SnGaAgSe₄ (#82) by r²SCAN+rVV10 shifted to the HSE06 gap -> refractive index at long wavelengths 2.73, electronic permittivity 7.46, refractive index at 589 nm 3.14, birefringence at long wavelengths 0.042, birefringence at 589 nm 0.005, onset of direct absorption at 1 per μm 1.78 eV
NaCuCdS2 (P3m1) by r²SCAN shifted to the HSE06 gap -> refractive index at long wavelengths 2.36, electronic permittivity 5.57, refractive index at 589 nm 2.40, birefringence at long wavelengths 0.148, birefringence at 589 nm 0.035, onset of direct absorption at 1 per μm 1.25 eV
Ag₃PS₄ (#218) by r²SCAN shifted to the HSE06 gap -> refractive index at long wavelengths 2.54, electronic permittivity 6.45, refractive index at 589 nm 2.72, onset of direct absorption at 1 per μm 2.84 eV, computed onset above band gap 0.96 eV, onset of direct absorption at 10 per μm 3.38 eV
CaSi₆N₈ (#44) by r²SCAN shifted to the HSE06 gap -> refractive index at long wavelengths 2.02, electronic permittivity 4.07, refractive index at 589 nm 2.06, birefringence at long wavelengths 0.040, birefringence at 589 nm 0.045, Abbe number 37
SrLi₂GeS₄ (#121) by r²SCAN shifted to the HSE06 gap -> refractive index at long wavelengths 2.15, electronic permittivity 4.62, refractive index at 589 nm 2.22, birefringence at long wavelengths 0.021, birefringence at 589 nm 0.026, Abbe number 21
Bi₂Ca₂O₅ (#2) by r²SCAN shifted to the HSE06 gap -> refractive index at long wavelengths 2.11, electronic permittivity 4.45, refractive index at 589 nm 2.19, birefringence at long wavelengths 0.074, birefringence at 589 nm 0.089, Abbe number 19
Cr₂SmLaO₈ (#119) by r²SCAN+U shifted to the HSE06 gap -> refractive index at long wavelengths 2.03, electronic permittivity 4.14, refractive index at 589 nm 2.11, birefringence at long wavelengths 0.139, birefringence at 589 nm 0.123, onset of direct absorption at 1 per μm 2.33 eV
Y₂SrS₄ (#63) by r²SCAN+rVV10 shifted to the HSE06 gap -> refractive index at long wavelengths 2.33, electronic permittivity 5.44, refractive index at 589 nm 2.46, birefringence at long wavelengths 0.028, birefringence at 589 nm 0.044, onset of direct absorption at 1 per μm 2.88 eV
CsCaBi (P4/nmm) by r²SCAN shifted to the HSE06 gap with spin–orbit coupling -> refractive index at long wavelengths 2.66, electronic permittivity 7.06, refractive index at 589 nm 3.43, birefringence at long wavelengths 0.010, birefringence at 589 nm 0.035, onset of direct absorption at 1 per μm 1.51 eV
Cu₂SrF₈ (#12) by r²SCAN+rVV10 shifted to the HSE06 gap -> refractive index at long wavelengths 1.61, electronic permittivity 2.60, refractive index at 589 nm 1.65, birefringence at long wavelengths 0.301, birefringence at 589 nm 0.336, Abbe number 25
Ag₂Cs₃I₂Br₃ (#139) by r²SCAN+rVV10 shifted to the HSE06 gap -> refractive index at long wavelengths 1.82, electronic permittivity 3.32, refractive index at 589 nm 1.88, birefringence at long wavelengths 0.049, birefringence at 589 nm 0.065, onset of direct absorption at 1 per μm 3.86 eV
K₂CsI₃ (#71) by r²SCAN+rVV10 shifted to the HSE06 gap -> refractive index at long wavelengths 1.71, electronic permittivity 2.94, refractive index at 589 nm 1.75, birefringence at long wavelengths 0.004, birefringence at 589 nm 0.004, Abbe number 27
RbLiHfSe3 (Cmcm) by r²SCAN+rVV10 shifted to the HSE06 gap -> refractive index at long wavelengths 2.55, electronic permittivity 6.49, refractive index at 589 nm 2.91, birefringence at long wavelengths 0.335, birefringence at 589 nm 0.702, onset of direct absorption at 1 per μm 1.96 eV
Ga₃LaCaOS₆ (#4) by r²SCAN shifted to the HSE06 gap -> refractive index at long wavelengths 2.23, electronic permittivity 4.98, refractive index at 589 nm 2.32, birefringence at long wavelengths 0.088, birefringence at 589 nm 0.101, Abbe number 20
C13H20O7 (P21) by r²SCAN+rVV10 shifted to the HSE06 gap -> refractive index at long wavelengths 1.58, electronic permittivity 2.50, refractive index at 589 nm 1.59, birefringence at long wavelengths 0.100, birefringence at 589 nm 0.108, Abbe number 64
CaLiCs₂Br₅ (#36) by r²SCAN+rVV10 shifted to the HSE06 gap -> refractive index at long wavelengths 1.70, electronic permittivity 2.88, refractive index at 589 nm 1.72, birefringence at long wavelengths 0.013, birefringence at 589 nm 0.015, Abbe number 38
AgCuS (Pnma) by r²SCAN shifted to the HSE06 gap -> refractive index at long wavelengths 3.07, electronic permittivity 9.45, refractive index at 589 nm 3.35, birefringence at long wavelengths 0.326, birefringence at 589 nm 0.443, onset of direct absorption at 1 per μm 1.36 eV
Li₈N₂Po (#109) by r²SCAN shifted to the HSE06 gap -> refractive index at long wavelengths 2.41, electronic permittivity 5.82, refractive index at 589 nm 2.61, birefringence at long wavelengths 0.009, birefringence at 589 nm 0.018, Abbe number 8.4
Mg₂Rb₃Cl₇ (#139) by r²SCAN+rVV10 shifted to the HSE06 gap -> refractive index at long wavelengths 1.65, electronic permittivity 2.72, refractive index at 589 nm 1.67, birefringence at long wavelengths 0.001, birefringence at 589 nm 0.001, Abbe number 52
NaRbPH (#156) by r²SCAN+rVV10 shifted to the HSE06 gap -> refractive index at long wavelengths 2.08, electronic permittivity 4.33, refractive index at 589 nm 2.38, birefringence at long wavelengths 0.079, birefringence at 589 nm 0.304, onset of direct absorption at 1 per μm 2.17 eV
PaMg₂Tl₃S₆ (#12) by r²SCAN shifted to the HSE06 gap -> refractive index at long wavelengths 2.63, electronic permittivity 6.93, refractive index at 589 nm 2.85, birefringence at long wavelengths 0.151, birefringence at 589 nm 0.192, onset of direct absorption at 1 per μm 2.88 eV
Hg₂CaK₃F₉ (#164) by r²SCAN shifted to the HSE06 gap -> refractive index at long wavelengths 1.51, electronic permittivity 2.27, refractive index at 589 nm 1.52, birefringence at long wavelengths 0.005, birefringence at 589 nm 0.006, Abbe number 41
Ag3B5O9 (P212121) by r²SCAN shifted to the HSE06 gap -> refractive index at long wavelengths 1.85, electronic permittivity 3.42, refractive index at 589 nm 1.88, birefringence at long wavelengths 0.038, birefringence at 589 nm 0.043, Abbe number 31
C₃H₈ClNO₄ (#14) by r²SCAN+rVV10 shifted to the HSE06 gap -> refractive index at long wavelengths 1.58, electronic permittivity 2.49, refractive index at 589 nm 1.59, birefringence at long wavelengths 0.024, birefringence at 589 nm 0.025, Abbe number 77
VK₃S₄ (#62) by r²SCAN+rVV10 shifted to the HSE06 gap -> refractive index at long wavelengths 2.17, electronic permittivity 4.71, refractive index at 589 nm 2.39, birefringence at long wavelengths 0.038, birefringence at 589 nm 0.056, onset of direct absorption at 1 per μm 2.79 eV
CaNaAs (#62) by r²SCAN shifted to the HSE06 gap -> refractive index at long wavelengths 2.79, electronic permittivity 7.80, refractive index at 589 nm 3.45, birefringence at long wavelengths 0.050, birefringence at 589 nm 0.146, onset of direct absorption at 1 per μm 1.86 eV
Tl₄KRb₃Cl₈ (#166) by r²SCAN+rVV10 shifted to the HSE06 gap -> refractive index at long wavelengths 1.79, electronic permittivity 3.22, refractive index at 589 nm 1.84, birefringence at long wavelengths 0.000, birefringence at 589 nm 0.000, Abbe number 27
C4HClN2S2 (P21/c) by r²SCAN+rVV10 shifted to the HSE06 gap -> refractive index at long wavelengths 2.11, electronic permittivity 4.44, refractive index at 589 nm 2.48, birefringence at long wavelengths 0.802, birefringence at 589 nm 1.339, onset of direct absorption at 1 per μm 2.34 eV
AgNa₄F₅ (#71) by r²SCAN shifted to the HSE06 gap -> refractive index at long wavelengths 1.44, electronic permittivity 2.09, refractive index at 589 nm 1.46, birefringence at long wavelengths 0.021, birefringence at 589 nm 0.026, Abbe number 55
NaPbYCl6 (P-31c) by r²SCAN+rVV10 shifted to the HSE06 gap -> refractive index at long wavelengths 1.83, electronic permittivity 3.35, refractive index at 589 nm 1.87, birefringence at long wavelengths 0.017, birefringence at 589 nm 0.017, Abbe number 27
Cu6SnWS8 (F-43m) by r²SCAN shifted to the HSE06 gap -> refractive index at long wavelengths 2.72, electronic permittivity 7.38, refractive index at 589 nm 3.04, onset of direct absorption at 1 per μm 1.62 eV, computed onset above band gap 0.01 eV, onset of direct absorption at 10 per μm 2.48 eV
RuInBa₂O₆ (#164) by r²SCAN shifted to the HSE06 gap -> refractive index at long wavelengths 2.24, electronic permittivity 5.01, refractive index at 589 nm 2.36, birefringence at long wavelengths 0.036, birefringence at 589 nm 0.049, onset of direct absorption at 1 per μm 2.85 eV